DFT results

| compound | space group | method | remark | mixing energy relative to CrSn<sub>2</sub> and CrGe<sub>2</sub> in the I4/mmm structure [meV/atom] |
|---|---|---|---|---|
| tetragonal SnCrGe | I4mm | DFT-LDA | doubtful: it includes the strain energy of another functional's geometry | 12.44 |